Simulation summary

According to r²SCAN, intermetallic U2ScNi9 (No. 160) has an energy of formation of -0.29 eV/atom.

At the r²SCAN level, intermetallic MnOs (No. 51) (transition: Néel) shows an energy of disordered spins above the order of 185 meV per spin, a share of their size that disordered spins keep of 97 % and a change of pressure as the spins disorder of 0.6 GPa.